DFT results

Within PBEsol+DMFT at 600 K with a fixed double counting, ordered CoGe0.5Si0.5 in No. 4 is found to have a magnetic-ion character at the poorer band edge in DMFT, set to 0 if gapless or if a wide band determines the gap of 0.00 %.
Within r²SCAN+DMFT at 600 K with a fixed double counting, Zr6Co7Al16 in No. 225 is found to have a magnetic-ion character at the poorer band edge in DMFT, set to 0 if gapless or if a wide band determines the gap of 0.00 %.